Computed values

1. arsenolite (arsenious oxide) (Fd-3m): r²SCAN+rVV10 electron effective mass m_n* (density of states) 4.3 m_0, effective DOS N_c (T = 300 K) 2.2e+20 cm⁻³, energy separation to the next conduction band 0.00 eV, hole effective mass m_p* 5.6 m_0, hole DOS effective mass 19 m_0, VB effective density of states at 300 K 2e+21 cm⁻³
2. Ca4Te2SeS (P2/m): r²SCAN+rVV10 electron effective mass m_n* (density of states) 0.81 m_0, effective DOS N_c (T = 300 K) 1.8e+19 cm⁻³, energy separation to the next conduction band 0.02 eV, hole effective mass m_p* 0.63 m_0, hole DOS effective mass 0.87 m_0, VB effective density of states at 300 K 2e+19 cm⁻³
3. TlAgZnF6 (P-31c): DFT-r2SCAN electron effective mass m_n* (density of states) 0.57 m_0, effective DOS N_c (T = 300 K) 1.1e+19 cm⁻³, energy separation to the next conduction band 0.89 eV, hole effective mass m_p* 5.1 m_0, hole DOS effective mass 16 m_0, VB effective density of states at 300 K 1.7e+21 cm⁻³
4. MnVF6 (P-1): r²SCAN+U electron effective mass m_n* (density of states) 13 m_0, effective DOS N_c (T = 300 K) 1.2e+21 cm⁻³, energy separation to the next conduction band of the same spin 0.02 eV, hole effective mass m_p* 5.6 m_0, hole DOS effective mass 8.3 m_0, VB effective density of states at 300 K 6e+20 cm⁻³